Calculated properties

| Formula | Theory | Remark | Calculated energy gap E_g [eV] | Topmost occupied level with respect to the bulk VBM [eV] | Lowest empty level relative to the bulk CBM [eV] |
|---|---|---|---|---|---|
| the Σ11 (113)[1-10] symmetric tilt grain boundary in diamond-cubic Si | HSE06 hybrid DFT | from thin grains and few k-points, so it can be tenths of an eV off | 1.32 | -0.08 | 0.10 |